First-principles data

compound  space group  functional  remark  magnetic moment per atom [Bohr magnetons per atom]
NiSi3  R-3m  r2SCAN  -  0.0
SrCuC  P1  r2SCAN  the magnetic order is undecided  0.0